DFT results

Formula & Symmetry & Case & Theory & Remark & Relaxation energy (charge +4, from the geometry of charge +3) [eV] & Huang Rhys factor (charge +4, from the geometry of charge +3) & Effective phonon energy (charge +4, along the +4/+3 configuration coordinate) [meV] & Relaxation energy (charge +3, from the geometry of charge +4) [eV] & Huang Rhys factor (charge +3, from the geometry of charge +4) & Effective phonon energy (charge +3, along the +4/+3 configuration coordinate) [meV] \\
\hline
monoclinic hafnium dioxide & P2_1/c & carbon substituting for oxygen (CO), oxygen site having 3 hafnium neighbours, mean distance 2.08 Å, excess of spin-up over spin-down worth 0 μB at charge +4 and 1 μB at charge +3, charge +4 relaxed to a metastable form & HISS & it has rearranged away from the named sites; such values missed their lab check & 1.50 & 40 & 33 & 1.50 & 40 & 33 \\